Simulation summary

Compound  Symmetry  System  Method  Remark  Formation energy [eV]
LiYMo<sub>3</sub>O<sub>8</sub>  P3m1, trigonal  neutral vacancy on the Mo sublattice, 26-atom simulation cell, with respect to the elemental phases  GGA-PBEsol  -  4.26
MgZn2O3  P-3m1  neutral Mg vacancy, 24-atom cell, from the pure elements  MACE-MPA-0+D3(BJ) (machine-learned potential)  -  6.78
AuNi5Se8  F-43m  neutral Ni vacancy (4-fold site), 28-atom cell, from the pure elements  HSE06  doubtful: it includes the strain energy of another functional's geometry  0.25
SrNiCu2  R3m  neutral Cu vacancy (site 2 of 2), 32-atom cell, from the pure elements  r²SCAN  -  0.94